When RaFeIO6 (P312) is calculated with r2SCAN meta-GGA, the mean Bader charge (Ra) is 1.75 e, the mean Bader charge (Fe) is 1.88 e, the mean Bader charge (I) is 3.61 e and the mean Bader charge (O) is -1.21 e.
We ran r2SCAN meta-GGA on Ca4Ir (I41/amd) and found that its permittivity at 633 nm (ε1) is -5.5 and its permittivity at 633 nm (ε2) is 7.4.
We ran r2SCAN+rVV10 on HgTl2S (R3m) and found that its mean Bader basin volume (Hg) is 34.8 Å³, its mean Bader basin volume (Tl) is 28.8 Å³ and its mean Bader basin volume (S) is 26.3 Å³.
When MnNi6Sn (P-6m2) is calculated with r2SCAN meta-GGA, the electrons per atom (filled shells, Mn 3d) is 5.6, the band centre from the Fermi level (filled shells, Mn 3d) is -2.76 eV, the electrons per atom (filled shells, Ni 3d) is 8.9, the band centre from the Fermi level (filled shells, Ni 3d) is -2.06 eV, the electrons per atom (filled shells, Sn 5s) is 1.4 and the band centre from the Fermi level (filled shells, Sn 5s) is -8.92 eV.
When NiInTe2 (I-42d) is calculated with r2SCAN+rVV10, the states at the Fermi level is 0.53 per eV per atom.
When CaCu3Al2 (P6/mmm) is calculated with r2SCAN meta-GGA, the formation energy is -0.29 eV per atom.
We ran r2SCAN meta-GGA on Y3Ni3Zn (Cmcm) and found that its field gradient Vzz (Zn) is 8.52 ×10²¹ V/m², its field gradient's asymmetry (Zn) is 0.48, its quadrupole coupling size (Zn) is 25.1 MHz and its highest NQR line (Zn) is 7.23 MHz.
When Ag7ScF12 (R-3) is calculated with r2SCAN meta-GGA, the formation energy is -1.81 eV per atom.
When La4CSe2S (P2/m) is calculated with r2SCAN+rVV10, the elastic constant (C46) is 23.2 GPa.
When Y2InPb3 (Cmmm) is calculated with r2SCAN meta-GGA, the states at the Fermi level per eV per atom of its element (Y 4d) is 0.53, the states at the Fermi level per eV per atom of its element (In 5s) is 0.053, the states at the Fermi level per eV per atom of its element (In 5p) is 0.39, the states at the Fermi level per eV per atom of its element (Pb 6s) is 0.046 and the states at the Fermi level per eV per atom of its element (Pb 6p) is 0.31.
When La3Pt2Sn7 (Cmmm) is calculated with r2SCAN meta-GGA, the states at the Fermi level is 0.32 per eV per atom.
When SrFe(PO4)F2 (P2_1/c) is calculated with r2SCAN+U, the mean Bader basin volume (Sr) is 16.9 Å³, the mean Bader basin volume (Fe) is 7.3 Å³, the mean Bader basin volume (P) is 2.7 Å³, the mean Bader basin volume (O) is 14.3 Å³ and the mean Bader basin volume (F) is 12.6 Å³.